With r2SCAN on HSE06 geometries, we obtain for a complex of a vacancy on the O sublattice and a Hf-on-Al substitution (V(O)–Hf(Al)) in sapphire (Al₂O₃) (charge 0, spin 1/2, about C1 symmetry, nucleus: Al with 5 O at 1.85 to 2.00 Å, 3.15 Å from the atom with the most spin) (remark: the isotropic part lacks core polarization) a ²⁷Al isotropic hyperfine coupling constant of -56.7 MHz and a ²⁷Al dipolar hyperfine coupling b (A∥ = a_iso + 2b) of -2.79 MHz.
With HSE06, we obtain for a Hf-on-Al substitution (Hf(Al)) in 2H-AlN (charge -1, spin 1, about Cs symmetry, nucleus: Al with 4 N at 1.90 to 1.94 Å, 2.9 Å from the atom with the most spin, mean of 2 alike) (remark: the ground state is unsure; the isotropic part lacks core polarization) a ²⁷Al isotropic hyperfine coupling constant of 8.84 MHz and a ²⁷Al dipolar hyperfine coupling b (A∥ = a_iso + 2b) of 5.00 MHz.